DFT results

[r2SCAN+rVV10] Y4NiTe2Se in P2/m, no. 10: computed E_gap = 0.00 eV
[HSE06 hybrid DFT] CaY2F8 in C2/m, no. 12: computed E_gap = 9.35 eV
[HSE06 hybrid DFT] C14H13NO6Zn in P-1, no. 2: computed E_gap = 4.00 eV
[HSE06 hybrid DFT] LiGdCr2O8 in I-4m2, no. 119: computed E_gap = 3.46 eV
[r2SCAN meta-GGA] UNi4Zn in F-43m: computed E_gap = 0.00 eV
[r2SCAN+rVV10] LaH2I3 in C2/m, no. 12: computed E_gap = 2.47 eV
[HSE06 hybrid DFT] BaNi(PO4)2 in P-3, no. 147: computed E_gap = 2.74 eV
[HSE06 hybrid DFT] C2H2CuN3 in P-1, no. 2: computed E_gap = 3.62 eV
[r2SCAN meta-GGA] HfIn in C2/m, no. 12: computed E_gap = 0.00 eV
[r2SCAN+rVV10] Cs2Sr2NpS6 in C2/m, no. 12: computed E_gap = 1.32 eV
[HSE06 hybrid DFT] Ba3NpO6 in C2/m, no. 12: computed E_gap = 4.10 eV
[HSE06 hybrid DFT] Ti2Ni2GaBi in I-42d, no. 122: computed E_gap = 0.59 eV